Simulation summary

amorphous InGaZnO4 of low density (4.75 g/cm³), In atom (bonded to 6 O; 3.47 Å from the defect) at interstitial H (charge -1; as H on metal; nearest metals Ga at 1.7 Å, Zn at 1.8 Å, Ga at 3.1 Å, In at 3.4 Å and In at 3.5 Å); r2SCAN (remark: not checked against measurements; a learned potential made the glass; usually not the lowest form at this charge; without the cell's charged background, about 0.2 eV higher per unit of positive charge; with the core hole its sign may differ); initial-state In 1s binding-energy shift (relative to its element's mean in the defect-free film): -0.02 eV; initial-state In 1s binding-energy shift (relative to the same atom without the defect): -0.40 eV